DFT-PBEsol predicts that the band of the rock of CH3 bonded to N (mixed with the antisymmetric deformation of CH3 bonded to N; Si-N stretch of N bonded to two C and Si; the highest in wavenumber of 4 such; one mode per cell) at the reacting site after the step O-SiMe3* + SiH(NMe2)3 → O-SiH(NMe2)2* + SiMe3(NMe2) (earlier: SiMe3(NMe2) binds at O-H and loses NMe2 as HNMe2) on Q³ α-cristobalite SiO2(101) surface (4.9 SiOH nm⁻²) (cell covering 1.6 square nanometres) (remark: such values missed their lab check in r2SCAN+rVV10; the product may have lower forms) has a harm. freq. of 1286 cm-1.